DFT results

Q: What does r²SCAN give for ordered Mg$_{0.5}$Zn$_{0.5}$S(100) [Pmn2$_{1}$, no. 31] (film 11.7 angstroms in thickness)?
A: The valence band maximum below the vacuum level is 6.48 eV.

Task: estimate the HSE result for the (11-20) surface of wurtzite MgS [P63mc] (10.1 Å film).
Answer: valence band maximum below the vacuum level 7.15 eV

Task: estimate the r²SCAN result for Br$_{6}$GeRbSb(11-20) [P312, no. 149] (film 10.8 angstroms in thickness).
Answer: valence band maximum below the vacuum level 6.48 eV

Task: estimate the r²SCAN result for a 2D sheet of HfS$_{2}$.
Answer: valence band maximum below the vacuum level 6.73 eV

Q: What does GGA-PBEsol give for Al$_{2}$B$_{2}$GaN$_{5}$(010) [Imm2, no. 44] (film 14.3 angstroms in thickness)?
A: The valence band maximum below the vacuum level is 4.24 eV.

Q: What does HISS give for CF$_{2}$N$_{2}$Sr$_{2}$(11-20) [P-3m1, no. 164] (film 8.0 angstroms in thickness)?
A: The valence band maximum below the vacuum level is 5.17 eV.

Q: What does r2SCAN+D3(BJ) give for a 2D sheet of InS$_{6}$Sb$_{3}$ [P2$_{1}$/m, no. 11] (1-layer-thick film)?
A: The valence band maximum below the vacuum level is 5.87 eV.

Task: estimate the GGA-PBEsol result for H$_{6}$Mg$_{2}$Ru(111) [Fm-3m, no. 225] (film 15.2 angstroms in thickness).
Answer: valence band maximum below the vacuum level 5.34 eV

Q: What does HSE06+D3 give for a sheet of Hf3TiS8 [R-3m] (2 layers)?
A: The valence band maximum below the vacuum level is 6.81 eV.

Task: estimate the r2SCAN+rVV10 result for a 2D sheet of H$_{2}$HfSe [R-3m, no. 166] (1-layer-thick film).
Answer: valence band maximum below the vacuum level 5.84 eV

Task: estimate the r²SCAN result for a 2D sheet of HfS$_{4}$Sn.
Answer: valence band maximum below the vacuum level 7.07 eV

Task: estimate the HSE result for O$_{6}$Pb$_{3}$Sn(11-20) [R-3, no. 148] (film 8.9 angstroms in thickness) (remark: doubtful: the cells may differ in a second way, such as a distortion that only some of them made, so their differences needn't come from the stated change).
Answer: valence band maximum below the vacuum level 6.11 eV

Q: What does r²SCAN give for Ca$_{2}$O$_{3}$Zn(100) [Cmc2$_{1}$, no. 36] (film 11.2 angstroms in thickness)?
A: The valence band maximum below the vacuum level is 3.36 eV.

Task: estimate the HISS result for CdO$_{3}$Zn$_{2}$(010) [Cc, no. 9] (film 15.1 angstroms in thickness).
Answer: valence band maximum below the vacuum level 6.86 eV

Task: estimate the HISS result for S$_{5}$TeZn$_{6}$(100) [C2, no. 5] (film 17.4 angstroms in thickness).
Answer: valence band maximum below the vacuum level 6.58 eV

Task: estimate the HSE06+D3(BJ) result for a 2D sheet of NiS$_{6}$Ta$_{2}$ [C2/m, no. 12] (N = 2 layers).
Answer: valence band maximum below the vacuum level 5.90 eV